{"formula": "Ir₂CaBa₃O₈", "sg": "No. 164", "xc": "r²SCAN", "formation energy from the elements [eV atom⁻¹]": -1.94}
{"formula": "HgSn₂PbSe₄", "sg": "No. 74", "case": "Imma ordering, 62% unlike pairs", "xc": "GGA-PBEsol", "formation energy from the elements [eV atom⁻¹]": -0.37}
{"formula": "AlGa₃Se₃S", "sg": "No. 156", "xc": "rev-vdW-DF2", "formation energy from the elements [eV atom⁻¹]": -0.64}
{"formula": "Mo₂TaS₃Se₃", "sg": "No. 8", "xc": "rev-vdW-DF2", "remark": "doubtful: it includes the strain energy of another functional's geometry", "formation energy from the elements [eV atom⁻¹]": -0.92}
{"formula": "AlIn₂MnO₆", "sg": "No. 146", "xc": "AM05", "remark": "doubtful: it includes the strain energy of another functional's geometry", "formation energy from the elements [eV atom⁻¹]": -1.86}
{"formula": "CuLa₃GeS₇", "sg": "No. 173", "xc": "HSE", "formation energy from the elements [eV atom⁻¹]": -1.76}
{"formula": "Cu₅Au₂Ni", "sg": "No. 47", "xc": "r²SCAN", "formation energy from the elements [eV atom⁻¹]": 0.03}
{"formula": "Pt2AuTe6", "sg": "P-31m", "xc": "HSE", "formation energy from the elements [eV atom⁻¹]": -0.33}
{"formula": "Zn₂Co₃B₂", "sg": "No. 65", "xc": "r²SCAN", "remark": "doubtful", "formation energy from the elements [eV atom⁻¹]": -0.10}
{"formula": "HfTi₃CN₃", "sg": "No. 123", "xc": "r²SCAN", "formation energy from the elements [eV atom⁻¹]": -1.70}
{"formula": "Zn₂Cd₂MgO₅", "sg": "No. 8", "xc": "HSE", "formation energy from the elements [eV atom⁻¹]": -1.54}
{"formula": "Sr2TeCl2", "sg": "P-3m1", "xc": "r²SCAN+D3(BJ)", "formation energy from the elements [eV atom⁻¹]": -2.56}
{"formula": "Al₄Ni", "sg": "No. 152", "xc": "HSE", "formation energy from the elements [eV atom⁻¹]": -0.28}
{"formula": "InBN₂", "sg": "No. 164", "xc": "PET-OMat-S (machine-learned potential)", "formation energy from the elements [eV atom⁻¹]": 0.38}
{"formula": "PbSnBi2", "sg": "I-42d", "xc": "GGA-PBEsol", "formation energy from the elements [eV atom⁻¹]": 0.27}
{"formula": "In₄AgAuNi₂", "sg": "No. 10", "xc": "r²SCAN+rVV10", "formation energy from the elements [eV atom⁻¹]": -0.12}
{"formula": "Cs₄Cu₂PBi", "sg": "No. 38", "xc": "GGA-PBEsol", "formation energy from the elements [eV atom⁻¹]": -0.27}
{"formula": "CrLaC₂", "sg": "No. 38", "xc": "PET-OMat-S (machine-learned potential)", "formation energy from the elements [eV atom⁻¹]": -0.10}
{"formula": "Cr₅V₃", "sg": "No. 123", "xc": "rMS-RPBEl", "remark": "doubtful: it includes the strain energy of another functional's geometry", "formation energy from the elements [eV atom⁻¹]": -0.01}
{"formula": "Ga₂In₄Sb₃As₃", "sg": "No. 115", "xc": "PET-MAD-S 1.6 (machine-learned potential)", "formation energy from the elements [eV atom⁻¹]": -0.28}
{"formula": "In₂CaTe₄", "sg": "No. 97", "xc": "PET-OMat-S (machine-learned potential)", "formation energy from the elements [eV atom⁻¹]": -0.64}
{"formula": "TiRuFeAl", "sg": "F-43m", "xc": "RPA@PBEsol", "remark": "doubtful: it includes the strain energy of another functional's geometry", "formation energy from the elements [eV atom⁻¹]": -0.55}
{"formula": "CuLiMgGeSTe₃", "sg": "No. 1", "xc": "rSCAN", "remark": "doubtful: it includes the strain energy of another functional's geometry", "formation energy from the elements [eV atom⁻¹]": -0.62}
{"formula": "Cs2MgSi", "sg": "Cmcm", "xc": "DFT-LDA", "formation energy from the elements [eV atom⁻¹]": -0.08}